Computed values

When molecular O₂ trapped interstitially in an amorphous In/Ga/Zn oxide, In:Ga:Zn = 1:3:6 is calculated with HSE06 hybrid DFT (remark: a learned potential made the glass; not checked against measurements; only 4 of 8 sites gave a value; it may sooner change its charge at most sites; a lower hop is often missed; one hop doesn't show how mobile it is; the sites that gave a value needn't be typical), the std. dev. among sites neighboring voids of the lowest single-hop Ea for O₂ migration (charge 0) is 0.97 eV.

When an interstitial N2 molecule in amorphous In-Ga oxide (In:Ga = 1:5) is calculated with HSE06 (relaxed in HSE06) (remark: a learned potential made the glass; not checked against measurements; a lower hop is often missed; one hop doesn't show how mobile it is), the std. dev. among sites neighboring voids of the lowest single-hop Ea for N₂ migration (charge 0) is 0.78 eV.

When molecular N₂ trapped interstitially in an amorphous In/Ga/Zn oxide, In:Ga:Zn = 1:1:2 is calculated with DD-PBE0 (remark: a learned potential made the glass; not checked against measurements; a lower hop is often missed; one hop doesn't show how mobile it is), the std. dev. among sites neighboring voids of the lowest single-hop Ea for N₂ migration (charge 0) is 0.63 eV.

We ran HISS on molecular N₂ trapped interstitially in an amorphous In/Ga/Zn oxide, In:Ga:Zn = 2:2:1 (remark: a learned potential made the glass; not checked against measurements; a lower hop is often missed; one hop doesn't show how mobile it is; the sites that gave a value needn't be typical) and found that its std. dev. among sites neighboring voids of the lowest single-hop Ea for N₂ migration (charge 0) is 0.59 eV.